{"compound": "Sr₂TiIrO₆", "space_group": "C2/m", "system": "in the Sr₂HfIrO₆ lattice", "method": "r²SCAN", "density of states within about 0.2 eV of the Fermi energy [states/eV per atom]": 0.472, "Voigt–Reuss–Hill shear modulus [GPa]": 75.01, "E_Hill [GPa]": 190.7, "Poisson's ratio ν_H in the Hill approximation": 0.271, "longitudinal wave velocity of the polycrystalline aggregate [km s⁻¹]": 6.031, "transverse wave speed c_T in a polycrystalline solid [km s⁻¹]": 3.381}
{"compound": "VTaSiC₃", "space_group": "P3m1", "method": "LAK", "density of states within about 0.2 eV of the Fermi energy [states/eV per atom]": 0.413}
{"compound": "WNiCu", "space_group": "Cmmm", "method": "GGA-PBEsol", "density of states within about 0.2 eV of the Fermi energy [states/eV per atom]": 0.869}
{"compound": "In₃GaBSb₅", "space_group": "R3m", "system": "under uniaxial strain of -3% in the [0001] direction, other dimensions fixed", "method": "r²SCAN", "density of states within about 0.2 eV of the Fermi energy [states/eV per atom]": 0.077, "strain energy per atom [meV atom⁻¹]": 9.933, "uniaxial stress (tension positive) [GPa]": -3.467}